First-principles data

Sn impurity at the (20-21) symmetric tilt boundary with [1-210] tilt axis in hexagonal close-packed Ru, substituting for Ru 1.3 Å from the boundary plane, one solute atom per 0.72 nm² | DFT-r2SCAN (remark: this method missed its lab check) | segregation energy from a substitutional site in bulk Ru (negative if bound) -0.50 eV
Cl at the coincidence interface of Ru(0001) with N-terminated wurtzite AlN(000-1), substituting on the most open Ru site, one solute atom per 0.76 nm², matched at 4:3 surface cells, rotated by 30°, AlN strained by 0.5% and 0.5% | DFT-r2SCAN (remark: not checked against measurements; an idealized interface, with no sites tried inside the AlN) | segregation energy from a substitutional site in bulk Ru (negative if bound) -2.21 eV
niobium at the coincidence interface joining Ru(0001) to β-Si3N4(0001), one solute atom per 1.58 nm², matched at 25:3 surface cells, rotated by 30°, Si3N4 strained by 2.6% and 2.6% | DFT-r2SCAN (remark: not checked against measurements; an idealized interface, with no sites tried inside the Si3N4) | segregation energy from a substitutional site in bulk Ru (negative if bound) (most stable site) -1.17 eV
indium at the coincidence-lattice interface of ruthenium (0001) with the titanium-terminated (111) face of TiN, one solute atom per 1.01 nm², matched at 16:13 surface cells, rotated by 13.9°, TiN strained by 0.3% and 0.3% | DFT-PBEsol (remark: not checked against measurements; an idealized interface, with no sites tried inside the TiN) | segregation energy from a substitutional site in bulk Ru (negative if bound) (most stable site) -0.84 eV